At the PBEsol+DMFT at 600 K with a fixed double counting, paramagnetic level, Li6Nb4Mn5H30 (space group C2/m) shows a paramagnet's gap by DMFT of 0.0 eV, a mass enhancement by DMFT of 1.26, an electronic heat capacity coefficient γ by DMFT, per formula unit of 26.7 mJ/(mol K²), a largest instantaneous local moment along one axis by DMFT of 1.70 μB and a lasting local moment by DMFT of 0.22 μB.